DFT results

According to ωB97X-D3(BJ), the gas-phase ligand-exchange TS for Rh(CH₂CHCH₂)(CO)₂ + GeH₄ → RhH(CO)₂ + GeH₃CH₂CHCH₂ (singlet path, step 2 of 2) has a r_Ge–C (bond formed during the reaction) of 2.17 angstrom and a Mayer bond index of the Ge-C bond that the reaction creates of 0.71.